HSE06, on r²SCAN's cells predicts that Zn3CrN4 (Pmn21) has a HSE06 gap's change for 1% of stretch in the plane of 6.0 meV.
HSE06 predicts that rhombohedral Ca3Cd2As2S2 (R-3m, #166) has a calculated least direct gap of 2.01 eV.
r²SCAN predicts that orthorhombic Hf5ZrZn6 (Cmmm, #65) has a calculated band gap of 0.00 eV.
r²SCAN, against HSE06's band edges predicts that an interstitial H atom in monoclinic Zr2ON2 (C2/m, #12) has a defect's donor level, below the conduction-band bottom of 0.57 eV, a defect's deepest level, from the nearer band edge of 0.57 eV, a defect's acceptor level, above the valence-band top of 2.32 eV and a formation energy of interstitial H⁺ at the valence-band top of -0.89 eV.
r²SCAN predicts that the (100) face of orthorhombic TaNbCu2Al2 (Amm2, #38) has a surface energy of 2.17 J/m2.
r²SCAN gives the (001) surface of CaSc2O4 (Pnma) a surface energy of 1.20 J/m2.
r²SCAN gives the (110) surface of Ir3Sn7 (Im-3m) a surface energy of 0.84 J/m2.
r²SCAN predicts that Pd4GaAl4 (R-3m) has a volume of 15.2 Å³/atom.
r²SCAN predicts that the (121) face of tetragonal Ag2GaBO4 (I-4, #82) has a surface energy of 0.90 J/m2.
r²SCAN gives the (010) surface of HfPd (Cmcm) a work function of 4.06 eV.
r²SCAN+rVV10 gives hexagonal InNbTe2 (P-6m2, #187) a formation energy of -0.39 eV/atom.
r²SCAN predicts that orthorhombic CaReO4 (Cmcm, #63) has a shear modulus of 80 GPa and a Young's modulus of 203 GPa.